## Cd4SeS3 [I-42m]
an optimally tuned hybrid (PBE-based) results
tuned amount of Fock exchange in the short range: 30.2 %
spread of the Wannier function used for tuning: 2.74 Å²

## Al33Ga2Au10N35 (0001) [P3m1]
r2SCAN meta-GGA results
surface energy γ: 1.01 J m-2